H2O* → OH* + H* on Ir(111) at a MeCp precoverage of 1.9 nm⁻², supercell area of 1.61 nm² | optB88-vdW//rev-vdW-DF2 (remark: the same calculation in rev-vdW-DF2 missed its lab check on clean surfaces' barriers) | forward activation barrier from the adsorbed reactant 0.75 eV | reverse barrier referenced to the products adsorbed separately 0.63 eV